HfTiNbPd [P4mm], (110) surface, 6.9 Å film by DFT (PBEsol) -> computed bandgap 0.00 eV